Mg5Cu3Sb5 (Imm2) by r²SCAN -> density ρ 5.41 g/cm³, crystal binding energy relative to isolated atoms 2.86 eV atom⁻¹, electronic density of states at the Fermi level N(E_F) 0.328 per eV per atom
Ca2CdF6 (Immm) by r²SCAN -> density ρ 4.25 g/cm³, ΔE vs. competing phases 2 meV per atom, crystal binding energy relative to isolated atoms 4.83 eV atom⁻¹
LaCu2Si2 (I4/mmm) by r²SCAN -> density ρ 6.29 g/cm³, ΔE vs. competing phases -60 meV per atom, crystal binding energy relative to isolated atoms 4.83 eV atom⁻¹, electronic density of states at the Fermi level N(E_F) 0.28 per eV per atom
Ga15AlO16(OH)16 (Pm) by r²SCAN -> density ρ 5.10 g/cm³, ΔE vs. competing phases 1 meV per atom, crystal binding energy relative to isolated atoms 4.50 eV atom⁻¹
wurtzite beryllium telluride (P6_3mc) by r2SCAN+rVV10 -> density ρ 5.06 g/cm³, crystal binding energy relative to isolated atoms 3.65 eV atom⁻¹; vs experiment: BeTe (F-43m): density = 5.09 g/cm³, cohesive energy = 661 kJ/mol (heats of formation)
RbI7 (P2_1/c) by r2SCAN+rVV10 -> density ρ 4.39 g/cm³, crystal binding energy relative to isolated atoms 1.78 eV atom⁻¹
Nd2Ni4GeP3 (P4mm) by r²SCAN -> density ρ 7.52 g/cm³, ΔE vs. competing phases 12 meV per atom, electronic density of states at the Fermi level N(E_F) 0.40 per eV per atom
NaYTiO4 (P4/nmm) by r2SCAN+rVV10 -> density ρ 4.19 g/cm³, ΔE vs. competing phases 31 meV per atom, crystal binding energy relative to isolated atoms 6.41 eV atom⁻¹
Mg2Au (Pnma) by r²SCAN -> density ρ 7.16 g/cm³, ΔE vs. competing phases -9 meV per atom, crystal binding energy relative to isolated atoms 2.80 eV atom⁻¹, electronic density of states at the Fermi level N(E_F) 0.34 per eV per atom
thallium hexafluoroaluminate (C2/m) by r2SCAN+rVV10 -> density ρ 7.50 g/cm³, ΔE vs. competing phases -16 meV per atom, crystal binding energy relative to isolated atoms 4.36 eV atom⁻¹
TiSiSe (I4/mmm) by r2SCAN+rVV10 -> density ρ 4.92 g/cm³, ΔE vs. competing phases 111 meV per atom, crystal binding energy relative to isolated atoms 5.01 eV atom⁻¹, electronic density of states at the Fermi level N(E_F) 0.51 per eV per atom
AcS (Fm-3m) by GGA-PBE -> density ρ 7.62 g/cm³, ΔE vs. competing phases -172 meV per atom, crystal binding energy relative to isolated atoms 5.39 eV atom⁻¹, electronic density of states at the Fermi level N(E_F) 0.56 per eV per atom